Computed values

clean RuAl(110) slab, surface Ru atom (bonded to 6 Al and 4 Ru, and to Cl of the adsorbate; 0.1 Å above the adsorbate-free surface's top heavy atom; one of 2 alike) beside intact adsorbed SiMeCl3, coverage 1.00 × 10¹⁴ cm⁻² / r2SCAN ΔSCF on r2SCAN+rVV10 geometries (remark: its lab check passed, but had no case like this; at best metastable, as a reacted form is lower) / core-level Ru 3d5/2 binding-energy shift (relative to the substrate's own line): 0.00 eV / initial-state part of the Ru 3d5/2 shift (relative to the substrate's own line): 0.11 eV / final-state (screening) part of the Ru 3d5/2 shift (relative to the substrate's own line): -0.11 eV
adsorbate-free Rh(111), Ru atom (in C5H5Ru; bonded to 5 C, and to 3 Rh of the surface) of the adsorbed product of the step RuCp2 → Ru(C5H5)* + C5H5*, coverage 1.01 × 10¹⁴ cm⁻² / r2SCAN ΔSCF on r2SCAN+rVV10 geometries (remark: not checked against measurements; the product may have lower forms; less sure for a transition metal in a compound) / core-level Ru 3d5/2 binding-energy shift (relative to Ru bonded to 10 C in gaseous RuCp2, after adding the adsorbate-free surface's work function): -0.97 eV / initial-state part of the Ru 3d5/2 shift (relative to Ru bonded to 10 C in gaseous RuCp2, after adding the adsorbate-free surface's work function): 2.29 eV / final-state (screening) part of the Ru 3d5/2 shift (relative to Ru bonded to 10 C in gaseous RuCp2, after adding the adsorbate-free surface's work function): -3.26 eV
gaseous tricarbonyl(1,3-cyclohexadiene)ruthenium (Ru(chd)(CO)3), Ru atom (bonded to 7 C), isolated molecule / PBEsol ΔSCF on r2SCAN+rVV10 geometries (remark: its lab check passed, but lacked some of these elements; less sure for a transition metal in a compound) / core-level Ru 3d5/2 binding-energy shift (relative to Ru bonded to 10 C in gaseous RuCp2): 1.52 eV
hydroxylated α-Al2O3(0001), with 15.3 bridging OH per nm², Ru atom (in C8H8O2Ru; bonded to 6 C, and to O of the surface) of the adsorbed product of the step Ru(chd)(CO)3 → Ru(chd)(CO)2* + CO (chd = 1,3-cyclohexadiene), coverage 0.73 per nm² / PBEsol ΔSCF on r2SCAN+rVV10 geometries (remark: not checked against measurements; the product may have lower forms; less sure for a transition metal in a compound) / core-level Ru 3d5/2 binding-energy shift (relative to Ru bonded to 7 C in gaseous Ru(chd)(CO)3): -1.90 eV
bare TiN(100), Ru atom (bonded to 6 C, and to N of the surface) of intact adsorbed (benzene)(1,3-cyclohexadiene)ruthenium, coverage 0.86 per nm² / PBEsol ΔSCF on r2SCAN+rVV10 geometries (remark: not checked against measurements; partly dissociated, with a bond stretched by over 18%; less sure for a transition metal in a compound) / core-level Ru 3d5/2 binding-energy shift (relative to Ru bonded to 10 C in gaseous Ru(C6H6)(chd), after adding the adsorbate-free surface's work function): -2.49 eV
adsorbate-free W(110), Ru atom (bonded to 7 C, and to W of the surface) of intact adsorbed tricarbonyl(2,3-dimethylbutadiene)ruthenium, coverage 0.88 × 10¹⁴ cm⁻² / RPBE ΔSCF on r2SCAN+rVV10 geometries (remark: not checked against measurements; at best metastable, as a reacted form is lower; less sure for a transition metal in a compound) / core-level Ru 3d5/2 binding-energy shift (relative to Ru bonded to 7 C in gaseous Ru(dmbd)(CO)3, after adding the adsorbate-free surface's work function): -1.80 eV
bare Ru(0001), Ru atom (in O3Ru; bonded to 3 O, and to 2 Ru of the surface) of the adsorbed product of the step RuO4 → RuO3* + O*, coverage 0.99 per nm² / PBEsol ΔSCF on r2SCAN+rVV10 geometries (remark: not checked against measurements; the product may have lower forms; less sure for a transition metal in a compound) / core-level Ru 3d5/2 binding-energy shift (relative to Ru bonded to 4 O in gaseous RuO4, after adding the adsorbate-free surface's work function): -8.23 eV
H-covered Si(100)-p(2×1) with all dimers doubly occupied (one H per dimer Si), Ru atom (in C5H5Ru; bonded to 5 C, and to 3 Si of the surface) of the adsorbed product of the step Si-H* + RuCp2 → Si-Ru(C5H5)* + CpH, coverage 0.85 × 10¹⁴ cm⁻² / r2SCAN ΔSCF on r2SCAN+rVV10 geometries (remark: not checked against measurements; the product may have lower forms; less sure, as electrons probably drifted into a level that the hole pulls down; less sure for a transition metal in a compound) / core-level Ru 3d5/2 binding-energy shift (relative to Ru bonded to 10 C in gaseous RuCp2): -0.91 eV / final-state (screening) part of the Ru 3d5/2 shift (relative to Ru bonded to 10 C in gaseous RuCp2): -2.33 eV
adsorbate-free Mo(110), Ru atom (bonded to 7 C, and to Mo of the surface) of intact adsorbed tricarbonyl(1,3-cyclohexadiene)ruthenium, coverage 0.89 × 10¹⁴ cm⁻² / r2SCAN ΔSCF on r2SCAN+rVV10 geometries (remark: not checked against measurements; less sure for a transition metal in a compound) / core-level Ru 3d5/2 binding-energy shift (relative to Ru bonded to 7 C in gaseous Ru(chd)(CO)3, after adding the adsorbate-free surface's work function): -2.09 eV / initial-state part of the Ru 3d5/2 shift (relative to Ru bonded to 7 C in gaseous Ru(chd)(CO)3, after adding the adsorbate-free surface's work function): 0.45 eV / final-state (screening) part of the Ru 3d5/2 shift (relative to Ru bonded to 7 C in gaseous Ru(chd)(CO)3, after adding the adsorbate-free surface's work function): -2.54 eV